crystal & symmetry & method & result \\
\hline
Fe$_2$SrTlBr$_8$ & P1 & r2SCAN+U+rVV10 & band centre from the valence band top (filled shells, Br 4p) -2.32 eV \\
Au$_2$PdMn$_2$ & C2/m & r²SCAN & formation energy -0.4 eV/atom \\
AlAcSrS$_4$ & P2$_1$/m & r2SCAN+rVV10 & hole mass (along b) 0.26 m_e; hole mass (at 4° from a) 3.0 m_e; hole mass (at 4° from the normal to the ab plane) 26 m_e \\
ScBi$_3$O$_6$ & P2$_1$/c & r²SCAN & elastic constant (C44) 54.1 GPa; elastic constant (C55) 67.3 GPa; elastic constant (C66) 50.5 GPa; elastic constant (C15) -4.0 GPa; elastic constant (C25) -4.3 GPa; elastic constant (C35) 17.5 GPa \\
AuS$_2$O$_6$F$_2$ & P$\bar{1}$ & r2SCAN+rVV10 & bulk modulus 16 GPa \\
Al$_2$La$_3$Ca & Pmc2$_1$ & r²SCAN & states at the Fermi level 0.93 per eV per atom \\
LiGdCr2O8 & I-4m2 & r²SCAN & electrons per atom (filled shells, Gd 5d) 1.1; band centre from the valence band top (filled shells, Gd 5d) -2.81 eV; electrons per atom (filled shells, Gd 4f) 7.1; band centre from the valence band top (filled shells, Gd 4f) -2.03 eV; electrons per atom (filled shells, Cr 3d) 3.9; band centre from the valence band top (filled shells, Cr 3d) -3.69 eV \\
antimony pentafluoride & C2/c & r2SCAN+rVV10 & mean electron effective mass 0.86 m_e \\